Simulation summary

[r2SCAN] beta-Si3N4 (P63/m), interstitial B, in the lowest form on its migration path (remark: not checked against measurements): relaxation volume for q = +1, EF at the VBM = 6.7 Å³, charge-state +1 relaxation volume, Fermi level pinned to the conduction band edge = 9.0 Å³
[r2SCAN] 3C-SiC, Ge at an interstitial site, at the lowest point of the migration energy curve (remark: not checked against measurements): relaxation volume for q = +4, EF at the VBM = 12.9 Å³, charge-state +4 relaxation volume, Fermi level pinned to the conduction band edge = 11.1 Å³
[r2SCAN] tetragonal CuAl2 (I4/mcm), interstitial He diffusion, at the highest-energy saddle point for 3D diffusion, He coordinated by 4 Al and 2 Cu (remark: rough, from a coarse k-mesh): relaxation volume ΔV_rel = 10.8 Å³
[DD-r2SCAN] wurtzite ZnO, Si atom occupying a Zn lattice site adjacent to a vacant Zn site, lowest-energy configuration for each charge state (remark: not checked against measurements): relaxation volume in charge state 0 = -3.0 Å³, slope of the defect formation energy versus biaxial strain in the (001) plane (tensile positive) for charge state 0 = -1 meV/%, strain derivative of the defect formation energy for uniaxial stress along [100] (tensile strain positive), charge state 0, minimum over defect orientations = -18 meV/%, rate of change of the formation energy with uniaxial-stress tensile strain along [100], q = 0, highest value over orientations = 15 meV/%
[r2SCAN] Al3Sc (Pm-3m), Zr on Al's site: Ω_rel (supercell size: 216 sites) = 14.0 Å³, d_min(defect–Al) = 2.89 Å, net atomic charge of the Zr defect atom from Bader analysis = 0.51 e
[DD-r2SCAN] cubic diamond (C), O at a substitutional site adjacent to O at a substitutional site, lowest-energy configuration for each charge state (remark: the spin is unsure): relaxation volume in charge state 0 = 6.0 Å³, min. slope of formation energy vs. (001) biaxial tensile strain across orientational variants of the defect, charge 0 = -449 meV/%, max. slope of formation energy vs. (001) biaxial tensile strain across orientational variants of the defect, charge 0 = -44 meV/%, strain derivative of the defect formation energy for uniaxial stress along [110] (tensile strain positive), charge state 0, minimum over defect orientations = -279 meV/%, rate of change of the formation energy with uniaxial-stress tensile strain along [110], q = 0, highest value over orientations = 131 meV/%
[r2SCAN] diamond cubic Si, B at a substitutional site adjacent to C at an interstitial site, lowest-energy configuration for each charge state: relaxation volume in charge state 0 = -2.1 Å³, min. slope of formation energy vs. (001) biaxial tensile strain across orientational variants of the defect, charge 0 = -58 meV/%, max. slope of formation energy vs. (001) biaxial tensile strain across orientational variants of the defect, charge 0 = 165 meV/%, strain derivative of the defect formation energy for uniaxial stress along [110] (tensile strain positive), charge state 0, minimum over defect orientations = -27 meV/%, rate of change of the formation energy with uniaxial-stress tensile strain along [110], q = 0, highest value over orientations = 102 meV/%
[HSE06] zinc-blende SiGe, Ga atom occupying a Si lattice site, ordered alloy, lowest-energy configuration for each charge state (remark: not checked against measurements): relaxation volume for q = -1, EF at the VBM = 3.6 Å³, charge-state -1 relaxation volume, Fermi level pinned to the conduction band edge = 6.4 Å³, dE_f/dε_∥ ((001) biaxial strain, tension positive, charge state -1, EF = E_VBM) = -25 meV/%, formation energy change per unit tensile strain under [110] uniaxial stress, q = -1, EF at the valence band maximum = -12 meV/%
[RPBE] B20 CoSi (P213), Pt atom occupying a Co lattice site (remark: a doubtful electronic state; not checked against measurements): relaxation volume ΔV_rel = 7.3 Å³, biaxial strain coefficient of the formation energy, (001) plane, tensile strain positive = -114 meV/%, slope of defect formation energy vs. axial tensile strain, uniaxial stress in the [100] direction = -41 meV/%
[r2SCAN] YSi (Cmcm), off-center Cl on Y's site: Ω_rel (supercell size: 192 sites) = 3.0 Å³, d_min(defect–Si) = 2.44 Å, displacement of the Cl defect atom from its site center = 1.13 Å, net atomic charge of the Cl defect atom from Bader analysis = -0.85 e
[HSE06] o-HfO2 (Pca21), vanadium at an interstitial site, at the lowest point of the migration energy curve (remark: depends on the cell's size; not checked against measurements): relaxation volume for q = +2, EF at the VBM = 19.0 Å³, charge-state +2 relaxation volume, Fermi level pinned to the conduction band edge = 21.8 Å³
[r2SCAN] orthorhombic LuSi (Cmcm), vacant Si site: Ω_rel (supercell size: 96 sites) = -0.2 Å³
[PBEsol] theta-TaN (P-6m2), Si atom occupying a Ta lattice site (remark: a doubtful electronic state; not checked against measurements): relaxation volume ΔV_rel = -1.5 Å³, biaxial strain coefficient of the formation energy, (001) plane, tensile strain positive = 141 meV/%, slope of defect formation energy vs. axial tensile strain, uniaxial stress in the [100] direction = 50 meV/%
[HSE06] baddeleyite (ZrO2), C atom occupying an O lattice site adjacent to a F atom occupying an O lattice site, lowest-energy configuration for each charge state (remark: not checked against measurements): relaxation volume for q = -1, EF at the VBM = 6.4 Å³, charge-state -1 relaxation volume, Fermi level pinned to the conduction band edge = 7.0 Å³, dE_f/dε_∥ ((001) biaxial strain, tension positive, charge state -1, EF = E_VBM) = -139 meV/%, formation energy change per unit tensile strain under [100] uniaxial stress, q = -1, EF at the valence band maximum = -92 meV/%
[PBEsol] cubic Ag (Fm-3m), Hf at a substitutional site (remark: this method missed its lab check): relaxation volume ΔV_rel = 4.0 Å³, biaxial strain coefficient of the formation energy, (111) plane, tensile strain positive = -33 meV/%, slope of defect formation energy vs. axial tensile strain, uniaxial stress in the [100] direction = -5 meV/%
[DD-r2SCAN] tetragonal rutile SnO2, In atom occupying a Sn lattice site adjacent to a vacant O site, lowest-energy configuration for each charge state (remark: not checked against measurements): relaxation volume for q = +1, EF at the VBM = 3.9 Å³, charge-state +1 relaxation volume, Fermi level pinned to the conduction band edge = 12.5 Å³, dE_f/dε_∥ ((001) biaxial strain, tension positive, charge state +1, EF = E_VBM) = -33 meV/%, formation energy change per unit tensile strain under [100] uniaxial stress, q = +1, EF at the valence band maximum = -7 meV/%